Compound  Symmetry  Case  Functional  Static permittivity
BaSrI4  R-3m  -  PBEsol  9.2
CuPN2  I-42d  -1.6% isotropic strain within the (110) plane  PBEsol  10.9